Compound & Symmetry & Method & Real relative permittivity (n² − k²) at 633 nm & Imaginary part of the dielectric function at 633 nm \\
\hline
Nb6CuGa & Pm-3 & r2SCAN & -9.0 & 29 \\
Nb2VRu5B2 & P4/mbm, No. 127 & r2SCAN & 27 & 33 \\
La3Ni7Ga2 & R-3m & r2SCAN & -2.3 & 22 \\
Y3CBi & Cmmm & r2SCAN & 6.1 & 12 \\
Ba2Au3Ge & Pmm2, No. 25 & r2SCAN & -4.8 & 15 \\
Ta2VSi6 & C222 & r2SCAN & 21 & 18 \\
TiMoC2 & R3m, No. 160 & r2SCAN & 20 & 42 \\
MnCoNiIn & F-43m, No. 216 & r2SCAN & -3.7 & 20 \\
SrLa2Se3 & Immm & r2SCAN+rVV10 & 0.81 & 3.6 \\
HfPd6Cu5 & Cmmm, No. 65 & r2SCAN & -1.5 & 24 \\
Sc2Pt3AuSi4 & P-4m2, No. 115 & r2SCAN & 2.8 & 14 \\
W2Ni5Ir2 & P-1, No. 2 & r2SCAN & 1.7 & 32 \\
Sc6As3TeSe2 & C2/m, No. 12 & r2SCAN & 6.3 & 6.0 \\
Fe2Rh & P4/mmm, No. 123 & r2SCAN & 7.2 & 26 \\
Mg2Ag3Zn2 & C2/m, No. 12 & r2SCAN & -10 & 20 \\
Ti5TaAl4 & P4/mmm & r2SCAN & -1.8 & 24 \\
HfTaFe & I4mm, No. 107 & r2SCAN & 0.51 & 29 \\
YMg7Ag5 & Imm2 & r2SCAN & -13 & 8.4 \\
Er3InN & Pm-3m & r2SCAN & 8.1 & 27 \\
Ca2AgAu2 & P4/mbm, No. 127 & r2SCAN & -14 & 13 \\
BaMgZnSn2 & I-4m2, No. 119 & r2SCAN & 11 & 23 \\
Zn5GaAl2 & Immm & r2SCAN & -51 & 23 \\
PtInSb & P4/nmm, No. 129 & r2SCAN & -1.4 & 16 \\
ErZnIn & P63/mmc & r2SCAN & -2.4 & 12 \\